Simulation summary

formula; symmetry; case; theory; remark; log₁₀ solubility of F (F/host atomic ratio) at 100 °C; log₁₀ solubility of F (F/host atomic ratio) at 400 °C; log₁₀ solubility of F (F/host atomic ratio) at 800 °C
VSi2; P6222; interstitial F, under 1 bar of F2, if no compound forms; RPBE on rescaled r2SCAN geometries; not checked against measurements; -28.5; -17.8; -12.8